formula	symmetry	functional	remark	result
BiInMg	F-43m, No. 216	HSE06	doubtful: the gap is so narrow that the bands may be crossed or inverted	calculated lowest direct band-gap energy E_dir 0.020 eV
La2AgCu	Amm2	PET-OMat-S (machine-learned potential)	-	volume per atom 26.9 Å³/atom